Simulation summary

hafnon (HfSiO₄), Mn interstitial migration, path: the lowest for long-range travel along one line, charge +3 by r2SCAN (remark: not checked against measurements) => activation barrier for hopping 0.71 eV, migration volume (positive if pressure raises the barrier) 0.7 Å3
AlI adsorbed on Al/Cu-terminated θ-CuAl2(101) by detailed balance with unit sticking on optB88-vdW//rev-vdW-DF2 (remark: the same calculation in rev-vdW-DF2 missed its lab check on binding energies) => log10 k_des(200 °C) in s⁻¹ -3.6, log10 k_des(300 °C) in s⁻¹ -0.2, log10 k_des(400 °C) in s⁻¹ 2.2